compound & case & functional & remark & transition-state energy (relative to the separated reactants) [eV] & activation barrier (from the adsorbed state) [eV] \\
\hline
amorphous SiO$_2$ with 4.1 OH/nm² & reaction [C4H12NSi]* + Ru(dmbd)(CO)3 → [C4H12NSi]Ru(dmbd)(CO)2* + CO (Ru(dmbd)(CO)3 = tricarbonyl(2,3-dimethylbutadiene)ruthenium) at a full inhibitor layer of bis(dimethylamino)dimethylsilane (bound by SiMe2(NMe2)2 + H* → SiC4H12N* + C2H7N; 2.1 per nm²), less one molecule per cell,, 1.45 nm² cell & r2SCAN+rVV10 & not checked against measurements; a higher saddle may lie on the way; an unconfirmed saddle; one patch of a glass that a learned potential made; the reference layer relaxed to a lower form; the slab has a lower form & 1.21 & 1.85 \\